| compound | symmetry | method | result | lab value |
|---|---|---|---|---|
| S5Sc6Si | C2/m | r²SCAN | calculated density 3.48 g/cm³; energy above the convex hull of competing phases 3 meV per atom; E_coh per atom 5.55 eV per atom; electronic DOS g(E_F) 0.42 per eV per atom | - |
| La-Fe-Pt compound LaFe3Pt2 | P6/mmm | r²SCAN | calculated density 11.09 g/cm³; energy above the convex hull of competing phases 184 meV per atom; E_coh per atom 5.29 eV per atom; electronic DOS g(E_F) 0.92 per eV per atom | - |
| CsCl-type InPd | - | r²SCAN | calculated density 10.53 g/cm³; energy above the convex hull of competing phases 6 meV per atom; E_coh per atom 3.82 eV per atom; electronic DOS g(E_F) 0.31 per eV per atom | - |
| bismuth monosulfide | P-3m1 | r²SCAN+rVV10 | calculated density 7.25 g/cm³; energy above the convex hull of competing phases 40 meV per atom; E_coh per atom 3.15 eV per atom; electronic DOS g(E_F) 0.09 per eV per atom | BiS (phase not stated): density = 7.7 g/cm³ |
| ZnTaAsO6 | P2/m | r²SCAN | calculated density 7.11 g/cm³; E_coh per atom 5.26 eV per atom | - |
| Y2Si4N7 | Cm | r²SCAN | calculated density 4.05 g/cm³; energy above the convex hull of competing phases 65 meV per atom; E_coh per atom 6.10 eV per atom | - |
| Ti8AlSi3 | P422 | r²SCAN | calculated density 4.33 g/cm³; energy above the convex hull of competing phases 48 meV per atom; E_coh per atom 5.17 eV per atom; electronic DOS g(E_F) 0.56 per eV per atom | - |
| Al2Ca4Sb2Se3 | R-3m | r²SCAN | calculated density 3.85 g/cm³; energy above the convex hull of competing phases 25 meV per atom; E_coh per atom 4.07 eV per atom | - |
| CsTl2Bi2Ta3O12 | R-3m | r²SCAN | calculated density 7.26 g/cm³; E_coh per atom 5.57 eV per atom | - |
| tricalcium tungstate | R-3 | PBEsol | calculated density 4.85 g/cm³; energy above the convex hull of competing phases -61 meV per atom | - |
| C9CsGa6O6Ti18 | P-31m | r²SCAN | calculated density 4.85 g/cm³; energy above the convex hull of competing phases 46 meV per atom; E_coh per atom 6.10 eV per atom; electronic DOS g(E_F) 0.51 per eV per atom | - |
| Ta-W-Au compound Ta2WAu | P4/mmm | r²SCAN | calculated density 17.88 g/cm³; energy above the convex hull of competing phases 106 meV per atom; E_coh per atom 6.87 eV per atom; electronic DOS g(E_F) 0.68 per eV per atom | - |